BrClO₂Y₂ (P4mm) was studied in DFT (r2SCAN), where its B_0 equals 34 GPa.
Within r2SCAN+rVV10, KMg₂P₃Zn₂ (R3̄m) is found to have an atomic volume of 21.2 Å³ per atom.
Within r2SCAN+rVV10, Ba₂GdKSe₄ (I4/mmm) is found to have an E_f of -2.11 eV atom⁻¹.
Ba₂BrFeO₃ (P4/nmm) was studied in r2SCAN+U, where its E_f equals -2.50 eV atom⁻¹.
Cd₂Hg₃O₄ (C2/m) was studied in hybrid DFT (HSE06), where its calculated direct gap E_g^dir equals 1.78 eV.
Within hybrid DFT (HSE06), LiO₃P (Aem2) is found to have an E_f of -2.38 eV atom⁻¹. In experiments on LiO3P (monoclinic, P2/c), the formation enthalpy is -1254.8 kJ/mol (298 K).
Ge₄Mn₃Rh (R3) was studied in DFT (r2SCAN), where its theoretical density equals 8.11 g cm⁻³, its formation energy with respect to competing phases equals 95 meV/atom, its atomisation energy per atom equals 4.01 eV atom⁻¹ and its DOS at E_F equals 0.39 per eV per atom.
Within DFT (r2SCAN), Au₂CdSm₂ (P4/mbm) is found to have an atomic volume of 24.4 Å³ per atom.
MgNaO₄V (Cmcm) was studied in DFT (r2SCAN), where its E_f equals -2.66 eV atom⁻¹.
Within r2SCAN+U, Gd₆O₁₂W (R3̄) is found to have an E_f of -3.56 eV atom⁻¹. In the lab, Gd6O12W (phase not stated) shows a formation enthalpy of -3.4968 eV/atom (298 K).
Within r2SCAN+U, AlCoNiO₄ (Imma) is found to have a maximum local moment m_max of 1.68 Bohr magnetons, a J_s of 0.00 T and an E(lowest non-FM order) − E(FM) of -6 meV per magnetic atom.
Nb2PTe2 (R-3m) was studied in r2SCAN+rVV10, where its theoretical density equals 6.94 g cm⁻³, its formation energy with respect to competing phases equals 69 meV/atom, its atomisation energy per atom equals 5.13 eV atom⁻¹ and its DOS at E_F equals 0.53 per eV per atom.
Within DFT (r2SCAN), AlHSiSr (P3m1) is found to have a theoretical density of 3.12 g cm⁻³, a formation energy with respect to competing phases of -54 meV/atom and an atomisation energy per atom of 3.62 eV atom⁻¹.
Within DFT (r2SCAN), Fe₂LiP₂ (P4mm) is found to have a maximum local moment m_max of 2.35 Bohr magnetons, a J_s of 0.00 T, a Fermi-level spin polarization magnitude of 0.0 % and an E(lowest non-FM order) − E(FM) of -128 meV per magnetic atom.
Within r2SCAN+rVV10, CoHO₂ (P3m1) (without spin polarization) is found to have an E_f of -1.24 eV atom⁻¹.
CoCrLiO₄ (P4₁22) was studied in DFT (r2SCAN), where its atomic volume equals 9.3 Å³ per atom.